monoclinic TlK2CsCl4 (space group P2/m), +1.6% biaxial strain in the (001) plane by DFT (r2SCAN) => energy relative to the unstrained cell 1.084 meV/atom, mean in-plane stress, positive in tension 0.311 GPa
Al5P4Sb (space group R3m), +1% biaxial strain in the (0001) plane by GFN1-xTB (tight binding) => energy relative to the unstrained cell 1.995 meV/atom, mean in-plane stress, positive in tension 1.417 GPa
monoclinic Li2SrGeS2Se2 (space group C2), +1% biaxial strain in the (001) plane by PET-OMat-S+D3(BJ) (machine-learned potential) => energy relative to the unstrained cell 1.116 meV/atom, mean in-plane stress, positive in tension 0.804 GPa
B2NP (space group P3m1), -1.5% biaxial strain in the (11-20) plane by MACE-MPA-0 (machine-learned potential) => energy relative to the unstrained cell 5.082 meV/atom, mean in-plane stress, positive in tension -5.961 GPa
tetragonal Ga2CuLiSe4 (space group I-42m), +0.5% uniaxial strain along [100] by PET-OMAD-S (machine-learned potential) => energy relative to the unstrained cell 0.073 meV/atom, uniaxial stress, positive in tension 0.208 GPa
orthorhombic Cu2MgSiSe4 (space group Pmn2_1), +2.4% uniaxial strain along [010], other dimensions held by DFT (r2SCAN) => energy relative to the unstrained cell 3.735 meV/atom, uniaxial stress, positive in tension 2.234 GPa
tetragonal AlGaN2 (space group P-4m2), +1.6% biaxial strain in the (001) plane by PET-OMat-S (machine-learned potential) => energy relative to the unstrained cell 4.675 meV/atom, mean in-plane stress, positive in tension 4.075 GPa
rock-salt SrO (space group Fm-3m), +2.4% shear strain between [001] and [110] by DFT (PBEsol) => energy relative to the unstrained cell 1.646 meV/atom, shear stress 1.304 GPa
SrMgAl4 (space group P6/mmm), +1% uniaxial strain along [11-20] by SCAN (remark: doubtful: the k-mesh, or the interpolation on it, may be too coarse) => energy relative to the unstrained cell -0.173 meV/atom, uniaxial stress, positive in tension 0.169 GPa
monoclinic AlNaSe2 (space group C2/c), +1.6% biaxial strain in the (001) plane, other dimensions held by PET-OMat-S+D3(BJ) (machine-learned potential) (remark: doubtful: it relaxed to a cell whose proportions differ from the given one's by over 8%) => energy relative to the unstrained cell 2.316 meV/atom, mean in-plane stress, positive in tension 0.928 GPa
orthorhombic Al2NP (space group Pmc2_1), -2% biaxial strain in the (010) plane by DFT (PBEsol) => energy relative to the unstrained cell 8.600 meV/atom, mean in-plane stress, positive in tension -4.657 GPa
beta-beryllium monoxide, +2% biaxial strain in the (110) plane by PET-OMat-S (machine-learned potential) => energy relative to the unstrained cell 8.094 meV/atom, mean in-plane stress, positive in tension 8.599 GPa
tetragonal GaIn3As4 (space group P-4m2), +0.75% biaxial strain in the (110) plane by DFT (r2SCAN) => energy relative to the unstrained cell 0.826 meV/atom, mean in-plane stress, positive in tension 0.647 GPa
monoclinic In6P4SbAs (space group Cm), +1.5% biaxial strain in the (010) plane by DFT (r2SCAN) => energy relative to the unstrained cell 4.536 meV/atom, mean in-plane stress, positive in tension 1.729 GPa
orthorhombic AgCNS (space group Pnnm), +0.75% biaxial strain in the (001) plane by DFT (PBEsol) => energy relative to the unstrained cell 0.170 meV/atom, mean in-plane stress, positive in tension 0.160 GPa
orthorhombic CdLi2GeSe2Te2 (space group Fmm2), +1% biaxial strain in the (010) plane by PET-OMat-S+D3(BJ) (machine-learned potential) => energy relative to the unstrained cell 0.951 meV/atom, mean in-plane stress, positive in tension 0.561 GPa
cubic diamond (carbon), -1% uniaxial strain along [110] by AM05 => energy relative to the unstrained cell 2.180 meV/atom, uniaxial stress, positive in tension -12.06 GPa
rhombohedral HgPbNa2Cl6 (space group R3), -0.75% uniaxial strain along [1-100] by DFT (LDA) => energy relative to the unstrained cell 0.073 meV/atom, uniaxial stress, positive in tension -0.129 GPa
Ca2SSe (space group R-3m), -1.5% uniaxial strain along [0001] by DFT (r2SCAN) => energy relative to the unstrained cell 1.467 meV/atom, uniaxial stress, positive in tension -1.214 GPa
trigonal BiTlMgCl6 (space group P312), +1.2% biaxial strain in the (11-20) plane by PET-OMat-S (machine-learned potential) => energy relative to the unstrained cell 0.574 meV/atom, mean in-plane stress, positive in tension 0.239 GPa
rhombohedral Au2InSb (space group R-3m), +0.8% uniaxial strain along [1-100] by PET-OMat-S (machine-learned potential) (remark: doubtful: it relaxed to a cell whose proportions differ from the given one's by over 8%) => energy relative to the unstrained cell -0.023 meV/atom, uniaxial stress, positive in tension -0.034 GPa
orthorhombic Ca4SeTe3 (space group Cmmm), -3% uniaxial strain along [010] by SevenNet-l3i5 (machine-learned potential) => energy relative to the unstrained cell 6.697 meV/atom, uniaxial stress, positive in tension -2.424 GPa
tetragonal B2AsSb (space group P-4m2), -2.25% uniaxial strain along [001] by PBEsol+D3 => energy relative to the unstrained cell 4.828 meV/atom, uniaxial stress, positive in tension -4.327 GPa
trigonal TiNaKF6 (space group P312), +2% biaxial strain in the (10-10) plane by DFT (LDA) => energy relative to the unstrained cell 1.244 meV/atom, mean in-plane stress, positive in tension 0.677 GPa
monoclinic HgCdSeTe (space group Pm), +0.8% uniaxial strain along [001] by DFT (PBEsol) => energy relative to the unstrained cell 0.227 meV/atom, uniaxial stress, positive in tension 0.310 GPa
monoclinic Zn2HgCdSe4 (space group Cm), +2% uniaxial strain along [100] by DFT (r2SCAN) => energy relative to the unstrained cell 1.827 meV/atom, uniaxial stress, positive in tension 1.140 GPa
monoclinic Ga2InAl2As5 (space group Cm), +2.4% biaxial strain in the (010) plane by DFT (r2SCAN) => energy relative to the unstrained cell 12.62 meV/atom, mean in-plane stress, positive in tension 3.433 GPa
tetragonal Zn4CsP3 (space group P4/mmm), -1.2% uniaxial strain along [001] by DFT (PBEsol) => energy relative to the unstrained cell 0.415 meV/atom, uniaxial stress, positive in tension -0.420 GPa
tetragonal Ti2ZrLuP2 (space group I4mm), +0.75% biaxial strain in the (001) plane by MACE-MPA-0 (machine-learned potential) => energy relative to the unstrained cell 1.681 meV/atom, mean in-plane stress, positive in tension 2.052 GPa
hexagonal InZnTi4O2 (space group P-6m2), +2.4% biaxial strain in the (10-10) plane by PET-OMAD-S (machine-learned potential) => energy relative to the unstrained cell 12.26 meV/atom, mean in-plane stress, positive in tension 5.751 GPa
tetragonal Au2RhSc (space group P4/mmm), -3% uniaxial strain along [110] by hybrid DFT (HSE06) (remark: doubtful) => energy relative to the unstrained cell 8.099 meV/atom
wurtzite beryllium monosulfide, +0.75% biaxial strain in the (11-20) plane by DFT (r2SCAN) => energy relative to the unstrained cell 1.052 meV/atom, mean in-plane stress, positive in tension 1.657 GPa